Calculated properties

At the DLPNO-CCSD(T)/CBS//B3LYP-D4 plus ωB97M-V/SMD solvation level, the aqueous-phase oxidation of Si(OH)3-SiH3 (a model cluster for silicon) by HO2⁻ at the Si-Si bond (with 2 extra water molecules treated explicitly, 1 mol L⁻¹ etchant, oxidation via a multistep mechanism) (remark: this method missed its lab check) shows a Gibbs energy barrier at 25 °C (largest rise from the reactants or any minimum reached first) of 23.3 kJ/mol and a log10 of the Eyring rate per bond in s⁻¹ (25 °C, 1 mol/L of etchant) of 8.7.
At the HSE06 level, interstitial platinum (Pt_i) in silicon (charge +1, spin 1/2, about C2h symmetry, nucleus: Si with 4 Si at 2.32 to 2.37 Å, 3.91 Å from the atom with the most spin, mean of 4 alike) (remark: probably depends on the cell's size; the isotropic part lacks core polarization) shows an isotropic ²⁹Si hyperfine coupling a of -1.61 MHz and an axial ²⁹Si hyperfine coupling b (A∥ = a + 2b) of -2.89 MHz.